| Formula | Symmetry | System | Method | Remark | Result |
|---|---|---|---|---|---|
| tetragonal diplatinum silicide | I4/mmm, tetragonal | in tension along [100], other stresses relaxed | DFT (r2SCAN) | - | ε_trans (⊥ load, ⊥ [010]) at ε_axial = +1% -0.3 %; ε_trans (⊥ load, ⊥ [010]) at ε_axial = +2.5% -0.5 %; ε_trans (⊥ load, ⊥ [010]) at ε_axial = +5% -0.8 %; ε_trans (⊥ load, ⊥ [010]) at ε_axial = +7.5% -1.1 %; ε_trans (⊥ load, ⊥ [010]) at ε_axial = +8.8% -1.2 %; ε_trans (⊥ load, ⊥ [010]) at ε_axial = +9.4% -1.2 % |
| interfacial O-vacancy–NH complex at the orthorhombic Hf0.5Zr0.5O2(100)/amorphous Al2O3 interface | - | 0.7 Å into the amorphous Al2O3 from interface 1 | HISS | one site in one model; a lower structure may be missing; not checked against measurements | energy released on binding a free NH radical (positive if bound), charge +2 throughout 0.83 eV; binding energy (positive if bound) relative to a free NH radical (Fermi level at the VBM of orthorhombic Hf0.5Zr0.5O2) 0.83 eV; binding energy (positive if bound) relative to a free NH radical (Fermi level at mid-gap of orthorhombic Hf0.5Zr0.5O2) 2.25 eV |
| amorphous In-Ga oxide (In:Ga = 3:1) | - | O atom (bonded to 3 In and 1 Ga at 1.86 to 2.39 Å), defect-free, quenched sample 7 | HSE06 on r2SCAN geometries | such values missed their lab check; a learned potential made the glass | oxygen-17 quadrupolar coupling C_Q -4.13 MHz |
| interfacial diffusion of Sc along the Ti-terminated Rh(111)–TiN(111) coincidence boundary | - | matched at 16:13 surface cells, rotated by 13.9°, TiN strained by -0.4% and -0.4% | RPBE | the same calculation in r2SCAN missed its lab check; an idealized interface; metastable, as the host can rebuild around the defect | segregation energy, E_seg, with respect to the most stable bulk site in Rh (negative for attraction) -0.05 eV |
| cubic aluminum phosphide | F-43m, cubic | decohesion between adjacent (100) planes, cut between atomic planes 1.37 Å apart, with Al outermost on one side and P on the other | DFT (r2SCAN) | - | maximum atomic moment m_max at a rigid cleavage opening of 1.9 Å 0.14 μB; maximum atomic moment m_max at a rigid cleavage opening of 2.6 Å 0.20 μB; maximum atomic moment m_max at a rigid cleavage opening of 3.6 Å 0.22 μB |
| the reaction SiHCl3* → SiHCl2* + Cl* on Ru/Si-terminated CsCl-type RuSi(110) precovered with 7.2 Cl per nm² | - | 0.97 nm² cell | harmonic transition-state theory on rev-vdW-DF2 | this method missed its lab check on clean surfaces' barriers; the surface itself rearranges; the layer rearranges into a higher form than its reference, and a lower one may exist; DFT didn't follow the whole path | log10(kf/s⁻¹) at 200 °C -5.5; log10(kf/s⁻¹) at 300 °C -2.6; log10(kf/s⁻¹) at 400 °C -0.5; log10 γ (reaction probability per gas-phase collision with the surface, no blocking by the layer, 300 °C) -15.6 |
| 4H-silicon carbide | P6_3mc, hexagonal | Mo at an interstitial site, 4H polytype, charge +1, spin 1/2, about C3v symmetry, nucleus: C with 4 Si at 1.88 to 1.99 Å and 1 Mo at 2.31 Å, 2.31 Å from the atom with the most spin, mean of 3 alike | r2SCAN on HSE06 geometries | in a test radical the isotropic part was over 25% off the all-electron value | isotropic HFCC for ¹³C -5.05 MHz; anisotropic ¹³C HFC A_aniso (A∥ = A_iso + 2A_aniso) 0.35 MHz |
| alpha-quartz SiO2(0001) carrying 9.7 geminal silanols per square nanometre | - | band of the O-H stretch of hydrogen-bonded OH bonded to Si (3 modes per cell) at the reacting site after the step O-H* + HfCl4 → O-HfCl3* + HCl, 1.4 nm² cell | DFT (PBEsol) | not checked against measurements; the product may have lower forms | IR intensity per cell with the field normal to the surface 17 km/mol |
| amorphous Y2Si2O7 | - | reaction Si-O + HF → Si-F + H-O of one molecule with one Si-O bond, mean over 2 typical bonds | r2SCAN+rVV10 | this method missed its lab check on reaction energies; a learned potential made the glass; the search is unsure in glasses with a metal; many such bonds gave no path | reaction energy relative to the gas-phase molecule and the pristine glass (negative = exothermic) 0.34 eV |
| AlH3(N(CH3)3) adsorbed on Al-terminated Al3Ti(110) precovered with 3.6 N(CH3)2 per nm² | - | 1.4 nm² cell | rev-vdW-DF2 | an adsorbed state may be short-lived; it may split as it lands | q_ads (Bader) -0.03 e; work function change upon adsorption, ΔΦ 0.48 eV; maximum harmonic vibrational wavenumber of the adsorbate 3048 cm^-1 |
| dissociation step H2(a) → 2 H(a) over Mo(110) with an adlayer of 12.5 CO per nm² | - | 1.12 nm² cell | RPBE//rev-vdW-DF2 | getting through the layer probably has a higher barrier | reverse reaction barrier with respect to separately adsorbed products 1.45 eV |
| heavily Hf-doped GaN (P6₃mc) at a doping level of 6.1×10²⁰ cm⁻³ (1.39% of Ga replaced) | - | periodic array of neutral dopants, at the undoped r2SCAN lattice, no spin-orbit coupling | TASK on r2SCAN geometries | not checked against measurements | EF − EC 0.930 eV |
| gaseous Ta(NEt)H3 | - | name: (ethylimido)trihydridotantalum | G0W0@ωB97X-D3(BJ)//ωB97X-D3(BJ) | not checked against measurements | negative of the energy of occupied level 1 relative to vacuum, counted from the highest, degenerate levels grouped 10.0 eV; negative of the energy of occupied level 2 relative to vacuum, counted from the highest, degenerate levels grouped 11.1 eV; negative of the energy of occupied level 3 relative to vacuum, counted from the highest, degenerate levels grouped 12.3 eV; negative of the energy of occupied level 4 relative to vacuum, counted from the highest, degenerate levels grouped 13.3 eV; negative of the energy of occupied level 5 relative to vacuum, counted from the highest, degenerate levels grouped 13.3 eV; negative of the energy of occupied level 6 relative to vacuum, counted from the highest, degenerate levels grouped 13.9 eV |
| Ir(cyclo[C(CH2)CHCHCHCH]) adsorbed on Ir(211) precovered with 3.7 O atoms per nm² | - | 1.09 nm² cell | rev-vdW-DF2 | - | q_ads (Bader) 0.33 e; work function change upon adsorption, ΔΦ -1.22 eV; maximum harmonic vibrational wavenumber of the adsorbate 3155 cm^-1 |
| the aqueous cleavage of the Al-N bond of AlCl2(H2O)-NH2 (a cluster model of AlN) by OH⁻ | - | 3 further explicit waters, etchant at 1 mol/L, hydrolysis | r2SCAN-D4/SMD//B3LYP-D4 | this method missed its lab check; the change with temperature is unreliable; the metal has fewer neighbors than in many solids, so may react far more easily than its film; the metal may hold too few waters; ωB97M-V's barriers on metals are below measured ones | log10 of the per-bond transition state theory rate in s⁻¹ at 80 °C in 1 M etchant 8.4 |
| aqueous reaction H6F2O4Si4 (SMILES F[Si]1(F)O[SiH2]O[SiH2]O[SiH2]O1) + H3PO4 → SiF2(OP(O)(OH)2)(OSiH2OSiH2OSiH2OH) | - | undissociated molecules at 1 mol/L in pure water, no explicit solvent | LC-ωPBE-D3(BJ)/SMD//B3LYP-D4 | checked against only a few measurements | Gibbs free energy change for the reaction at 25 °C 32.2 kJ mol⁻¹ |
| gaseous SnCl2(OH) | - | name: dichloro(hydroxo)tin | G0W0@ωB97X-D3(BJ)//ωB97X-D3(BJ) | not checked against measurements | negative of the energy of occupied level 7 relative to vacuum, counted from the highest, degenerate levels grouped 12.7 eV; negative of the energy of occupied level 8 relative to vacuum, counted from the highest, degenerate levels grouped 13.0 eV; negative of the energy of occupied level 9 relative to vacuum, counted from the highest, degenerate levels grouped 13.3 eV; negative of the energy of occupied level 10 relative to vacuum, counted from the highest, degenerate levels grouped 13.4 eV; negative of the energy of occupied level 11 relative to vacuum, counted from the highest, degenerate levels grouped 13.8 eV; negative of the energy of occupied level 12 relative to vacuum, counted from the highest, degenerate levels grouped 15.4 eV |
| the gas-phase protolysis WBr4F + HF → WBr3F2 + HBr | - | - | ωB97X-D3(BJ) | - | length of the reacting W–Br bond in the first reactant 2.37 angstrom; Mayer bond order (MBO) of the reactive W–Br bond in the first reactant 1.25; net charge on the W atom in reactant 1 by Hirshfeld partitioning 0.51 e; length of the reacting H–F bond in the second reactant 0.93 angstrom; Mayer bond order of the reacting H-F bond in the second reactant 0.97 |
| amorphous InGaZnO_x (In/Ga/Zn molar ratio 3/1/1) | - | O atom (bonded to 2 In, 1 Ga and 1 Zn; 3.56 Å from the defect) at an O vacancy (charge +2; the missing O was bonded to 2 In and 2 Zn; nearest metals Zn at 2.2 Å, In at 2.5 Å, Zn at 2.6 Å, In at 2.7 Å and Zn at 3.6 Å) | LAK on r2SCAN geometries | such values missed their lab check; a learned potential made the glass | oxygen-17 quadrupolar coupling C_Q 2.60 MHz |
| argutite (germania) | - | Mn-on-Ge substitution, net spin 3 μB at charge 0 and 4 μB at charge -1 | HISS | such values missed their lab check | emission FWHM at 0 K for electron capture in charge state 0 0.75 eV; FWHM at 0 K of the luminescence from hole capture by a centre of charge -1 0.67 eV |
| chlorinated α-Al2O3(0001) (terminal Cl density 5.1 nm⁻², bridging OH density 5.1 nm⁻²) | - | reaction O-H* + HfCl4 → O-HfCl3* + HCl (first ligand exchange), 1.37 nm² cell | r2SCAN+rVV10 | this method missed its lab check on barriers; includes a rearrangement after desorption | overall kinetic barrier (largest E_later − E_earlier over all pairs of states, counting desorption) 1.96 eV |
| amorphous In2O3 (a-In2O3) | - | O atom (bonded to 4 In; 3.44 Å from the defect) at an O vacancy holding two H (charge 0; as two H on metals; the missing O was bonded to 3 In; nearest metals In at 2.2 Å, In at 2.3 Å, In at 2.4 Å, In at 3.2 Å and In at 3.2 Å) | DFT (r2SCAN) | such values missed their lab check; a learned potential made the glass | oxygen-17 quadrupolar coupling C_Q -2.43 MHz; EFG tensor asymmetry 0.72 |
| amorphous In-Zn oxide (In:Zn = 1:1) | - | O atom (neighbours Zn at 1.99 Å (which has 4 O), Zn at 2.05 Å (4 O), Zn at 2.06 Å (4 O), In at 2.26 Å (5 O)), defect-free, quenched sample 6, 1 eV broadening, energy scale calibrated to ZnO's measured peak | LAK with a full core hole on r2SCAN geometries | such values missed their lab check; a learned potential made the glass | O K-edge absorption onset at a cross section of 0.25 Mb 531.37 eV; O K-edge XAS centroid (528–548 eV) 538.26 eV; O K-edge NEXAFS peak position (1st of 3) 533.6 eV; O K-edge absorption peak energy (2nd of 3 peaks) 535.4 eV; position of the 3rd of 3 oxygen K-edge X-ray absorption peaks 539.9 eV |
| a-In-Ga-O (cation ratio In:Ga = 1:2) | - | O atom (bonded to 1 In and 2 Ga; 3.48 Å from the defect) (the lower in shift of 2 such) at an O vacancy (charge 0; the missing O was bonded to 3 Ga; nearest metals Ga at 1.6 Å, Ga at 2.0 Å, Ga at 2.1 Å, In at 3.3 Å and Ga at 3.4 Å) | DFT (r2SCAN) | not checked against measurements; a learned potential made the glass; includes a lasting rearrangement of the glass; with the core hole its sign may differ | initial-state O 1s binding energy relative to the average for oxygen in the defect-free film -0.76 eV; initial-state chemical shift of the O 1s XPS binding energy from the same atom's defect-free value -0.14 eV |
| insertion reaction TaBr5 + SiHCl → Ta(SiHBrCl)Br4 in the gas phase | - | - | ωB97X-D3(BJ) | the bond is only partly broken in the product | product Ta-Br distance for the bond that was broken 2.88 angstrom; Mayer bond order of the broken Ta-Br bond in the product 0.39; length of the newly formed Ta–Si bond in the product 2.56 angstrom; product Mayer bond order for the newly created Ta–Si bond 0.86; length of the newly formed Si–Br bond in the product 2.28 angstrom; product Mayer bond order for the newly created Si–Br bond 0.94 |
| gaseous Hdmap | - | name: 1-dimethylamino-2-propanol | G0W0@ωB97X-D3(BJ)//ωB97X-D3(BJ) | not checked against measurements | negative of the energy of occupied level 15 relative to vacuum, counted from the highest, degenerate levels grouped 20.3 eV; negative of the energy of occupied level 16 relative to vacuum, counted from the highest, degenerate levels grouped 23.0 eV; negative of the energy of occupied level 17 relative to vacuum, counted from the highest, degenerate levels grouped 24.6 eV; negative of the energy of occupied level 18 relative to vacuum, counted from the highest, degenerate levels grouped 28.8 eV; negative of the energy of occupied level 19 relative to vacuum, counted from the highest, degenerate levels grouped 31.3 eV |
| the aqueous cleavage of the Si-O bond of Si(OH)2F-OH by HF2⁻ with NH4⁺ | - | 3 further explicit waters, etchant at 1 mol/L, its parts already together, associative path | ωB97M-V/C-PCM//B3LYP-D4 | this method missed its lab check; the change with temperature is unreliable | log10 of the Eyring rate constant per bond (s⁻¹) at 80 °C and 1 M preassociated etchant 6.9 |
| short-circuited Cr(001)/BaTiO3(001)/Cr(001) capacitor with a tetragonal P4mm film | - | 17 cation planes thick, ending in BaO, bcc Cr strained to fit the film, started as one domain, polarity named as it started | PBEsol on r2SCAN+rVV10 geometries | the same calculation in HSE06 missed its lab check; the film split into two opposed domains, so its polarization and field are only means; carriers spilled into the film in r2SCAN+rVV10, so barriers and fields reflect a pinned band edge, not the interface; rough, as the potential in the film isn't linear | electron Schottky barrier height with polarization pointing away from the interface -0.48 eV; electron SBH at the interface on the head side of the polarization vector -0.49 eV; hole injection barrier at the electrode from which the polarization points away 2.23 eV; p-type Schottky barrier with polarisation pointing towards the interface 2.24 eV |
| amorphous InGaZnO_x (In/Ga/Zn molar ratio 1/3/2) | - | random atom, defect-free | HSE06 ΔSCF on r2SCAN geometries | not checked against measurements; a learned potential made the glass | average O 1s BE shift for the 4 sites with 1 Ga and 2 Zn nearest neighbors (vs. the O mean in the defect-free film) -0.32 eV; average O 1s BE shift for the 3 sites with 1 Ga and 3 Zn nearest neighbors (vs. the O mean in the defect-free film) -0.25 eV; average O 1s BE shift for the 4 sites with 2 In and 1 Ga nearest neighbors (vs. the O mean in the defect-free film) -0.50 eV; average O 1s BE shift for the 7 sites with 1 In and 2 Ga nearest neighbors (vs. the O mean in the defect-free film) 0.13 eV; O 1s BE shift vs. the defect-free film's O mean (average of the 5 sites with 1 In, 1 Ga, and 1 Zn nearest neighbors) -0.38 eV; average O 1s BE shift for the 3 sites with 1 In and 3 Zn nearest neighbors (vs. the O mean in the defect-free film) -0.41 eV |
| a-In-Ga-O (cation ratio In:Ga = 2:1) | - | O atom (bonded to 4 In; 3.58 Å from the defect) at an O vacancy (charge 0; the missing O was bonded to 2 In and 1 Ga; nearest metals In at 1.7 Å, Ga at 1.9 Å, In at 2.4 Å, In at 3.4 Å and In at 3.4 Å) | HSE06 on r2SCAN geometries | such values missed their lab check; a learned potential made the glass; it may ionize in a larger cell | oxygen-17 quadrupolar coupling C_Q 2.99 MHz |
| ScAl | Pm-3m | free-standing 0.49 nm thick (111) film, 5 atomic layers, both faces Al-terminated, 300 K, current along [1-21] | RPBE on rescaled r2SCAN geometries | not checked against measurements; partly reconstructed from the ideal cut; functionals differ widely on its moments | ballistic conductance per unit width 3.57 G₀/nm; area-specific ballistic conductance G_bal/A 0.561 ×10¹⁵ S/m²; Sharvin conductance per unit area relative to the bulk value 1.46; conductivity relative to bulk at the same constant relaxation time 0.862 |
| N on Si's site near the interface of pseudomorphic Si0.75Ge0.25 on Si(001) | - | 3.1 Å into the Si0.75Ge0.25 from interface 1, at a site bonded to 4 Si | HISS | one site in one model; shallow levels aren't counted | equilibrium trap charge state with the Fermi level at Ev of Si0.75Ge0.25 1 e; stable charge state at the CBM of Si0.75Ge0.25 -1 e |